Computed values

compound	symmetry	method	result
ordered In0.5Al0.5P0.25Sb0.75	Pmm2	PBEsol	theoretical Eg^dir 0.378 eV
AgIn	P6_3/mmc	PBEsol	volume 22.1 Å3/atom